Computed values

- diffusion of the interstitial Al in bulk rock-salt TiN: RPBE (remark: not checked against measurements) energy barrier for migration 1.75 eV
- theta-Al₂O₃ (C2/m, monoclinic), Al-vacancy-assisted migration of Al-site Si, path: the lowest for long-range travel along one line, charge -2: DFT (r2SCAN) (remark: not checked against measurements) diffusion energy barrier 3.33 eV
- o-HfO₂ (Pca2₁, orthorhombic), Asᵢ diffusion, path: the lowest for long-range travel along one line, charge -1: DFT (r2SCAN) (remark: not checked against measurements) diffusion energy barrier 0.57 eV
- diffusion of the Ti self-interstitial along the (101) twin boundary in C54 TiSi2, conventional cell with a the shortest and c the longest edge: DFT (PBEsol) (remark: not checked against measurements; may depend on the cell's width) activation energy for migration along [1̄01] 1.01 eV
- MoSi₂ (I4/mmm, tetragonal), Liᵢ diffusion: PBEsol on r2SCAN geometries (remark: not checked against measurements) migration energy in the (001) plane 1.98 eV, Em (3D) 2.94 eV
- Al₃Y (P6₃/mmc, hexagonal), Y–vacancy pair on the Al sublattice: DFT (PBEsol) (remark: the same calculation in r2SCAN missed its lab check on diffusion in compounds) basal-plane migration energy 2.33 eV, Q⊥c (formation plus migration), stoichiometric crystal at 300 °C 5.46 eV, migration barrier along c 1.41 eV, Q∥c (formation plus migration), stoichiometric crystal at 300 °C 4.54 eV
- Mo (Im3̄m, cubic), vacancy: DFT (r2SCAN) (remark: this method missed its lab check on diffusion in compounds, but not in pure metals) diffusion energy barrier 1.34 eV, activation energy for diffusion, including defect formation and migration 4.45 eV
- Al vacancy on Al-terminated D023 Al3Zr(101), most stable bulk-truncated termination: RPBE (remark: the same calculation in r2SCAN missed its lab check on pure metals' adatoms; a lower path may exist) migration energy barrier transverse to [010] 2.39 eV, E_f + Em, diffusion ⊥ [010], stoichiometric, 300 °C 2.73 eV
- wurtzite ZnO (P6₃mc, hexagonal), O-vacancy-assisted migration of O-site C, path: the lowest for long-range travel, charge 0: DFT (r2SCAN) (remark: not checked against measurements) diffusion energy barrier 1.84 eV
- TiC (Fm3̄m, cubic), Znᵢ diffusion: RPBE on r2SCAN geometries (remark: not checked against measurements) Em (3D) 2.74 eV, highest saddle-point energy along the Zn diffusion path relative to bulk Zn 8.38 eV, E_int − E_min, with E_int for the true interstitial and E_min for the lowest-energy form, on a host site 1.13 eV, Em for the direct interstitial mechanism, solute never residing on a host site 1.61 eV
- NbC (Fm3̄m, cubic), Moᵢ diffusion: DFT (r2SCAN) (remark: not checked against measurements) Em (3D) 0.31 eV, highest saddle-point energy along the Mo diffusion path relative to bulk Mo 9.65 eV
- LuSi (Cmcm, orthorhombic), Lu–vacancy pair on the Si sublattice: DFT (PBEsol) (remark: the same calculation in r2SCAN missed its lab check on diffusion in compounds; a lower path may exist) activation energy for migration along [010] 3.97 eV, total diffusion barrier along the b axis including defect formation, at stoichiometry and 300 °C 9.28 eV
- diffusion of the interstitial H along the Σ3 (111)[1-10] symmetric tilt grain boundary in CsCl-type RuAl: DFT (r2SCAN) (remark: not checked against measurements) activation energy for migration along [11̄0] 0.31 eV, activation energy for migration along [112̄] 0.31 eV, minimum migration barrier over directions, relative to the bulk value 0.11 eV, migration barrier in the easiest direction minus the bulk's, plus the segregation energy 0.08 eV
- WN (Pm-3m), Al migration by the interstitial mechanism: DFT (r2SCAN) (remark: not checked against measurements; a structure wasn't relaxed in its final electronic state) Em (3D) 7.40 eV, highest saddle-point energy along the Al diffusion path relative to bulk Al 5.58 eV
- single Hf adatom on D022-Al₃Hf(001) with Al termination, surface atoms displaced to the lowest-energy structure found in the as-cut cell: DFT (PBEsol) (remark: the same calculation in r2SCAN missed its lab check on pure metals' adatoms; its lowest form is Hf on Al's site plus Al adatom) migration energy Em 2.39 eV, diffusion activation energy including the defect formation energy, for the stoichiometric crystal at 300 °C 3.43 eV, saddle-point energy relative to the unreconstructed defect 1.14 eV
- Ti (P6₃/mmc, hexagonal), vacancy-assisted Mo migration, occupying the Ti lattice site, associated with a missing Ti atom: PBEsol on r2SCAN geometries (remark: not checked against measurements; a lower path may be missing) Em (3D) 0.36 eV, highest transition-state energy among the impurity hops, referenced to the ground-state impurity–vacancy complex 0.38 eV
- ScAl (Pm3̄m, cubic), Sc–vacancy pair on the Al sublattice: RPBE (remark: the same calculation in r2SCAN missed its lab check on diffusion in compounds) diffusion energy barrier 1.52 eV, activation enthalpy of diffusion, ΔHf + ΔHm, at stoichiometry and 300 °C 3.03 eV, diffusion barrier with the lowest metastable state along the pathway as the energy zero 1.46 eV
- the Cu adatom on fcc Cu(100), ideal cut: DFT (r2SCAN) (remark: this method missed its lab check) migration energy Em 0.61 eV, activation energy of diffusion, formation plus migration 1.29 eV
- TiB₂ (P6/mmm, hexagonal), Ruᵢ diffusion: optB86b-vdW on r2SCAN geometries (remark: not checked against measurements) migration energy in the (001) plane 0.30 eV, Em (3D) 1.86 eV
- Ta₄N₃ (I4/mmm, tetragonal), vacancy-assisted W migration, atomically ordered alloy, impurity substituting for tantalum and paired with a vacant tantalum site: RPBE on r2SCAN geometries (remark: not checked against measurements; a lower path may be missing; activation energies built on it missed their lab check) migration energy in the (001) plane 3.89 eV, upper limit on the migration energy for diffusion in all three dimensions 5.17 eV, highest transition-state energy among the impurity hops, referenced to the ground-state impurity–vacancy complex 3.41 eV
- Ir (Fm3̄m, cubic), vacancy-assisted Si migration, occupying the Ir lattice site, associated with a missing Ir atom: PBEsol on r2SCAN geometries (remark: not checked against measurements) Em (3D) 1.89 eV, highest transition-state energy among the impurity hops, referenced to the ground-state impurity–vacancy complex 0.20 eV, binding energy of the solute–vacancy pair (positive values mean binding) 0.13 eV
- Mo₂C (Pbcn, orthorhombic), Niᵢ diffusion, setting with a shortest and b longest: DFT (r2SCAN) (remark: not checked against measurements) migration energy in the (010) plane 1.44 eV, Em (3D) 1.59 eV, highest saddle-point energy along the Ni diffusion path relative to bulk Ni 4.57 eV
- W₂C (P3̄1m, trigonal), vacancy-assisted Ti migration, occupying the W lattice site, associated with a missing W atom: PBEsol on r2SCAN geometries (remark: not checked against measurements; activation energies built on it missed their lab check) Em along [001] 3.07 eV, upper limit on the migration energy for diffusion in all three dimensions 3.29 eV, highest transition-state energy among the impurity hops, referenced to the ground-state impurity–vacancy complex 2.19 eV
- diffusion of the Ti vacancy along the metastable form of the coincidence interface of C54 TiSi2(001) with N-terminated wurtzite AlN(000-1), 4:9 commensurate surface cells, twist angle 0.1°, in-plane strains of 2.5% and 1.9% in AlN, axes chosen so that a < b < c: RPBE (remark: the same calculation in r2SCAN missed its lab check; an idealized interface; the clean interface may be only metastable) activation energy for migration along [110] 2.25 eV, Em in the plane, perpendicular to [110] 2.25 eV, minimum migration barrier over directions, relative to the bulk value -1.32 eV, migration barrier in the easiest direction minus the bulk's, plus the segregation energy -3.60 eV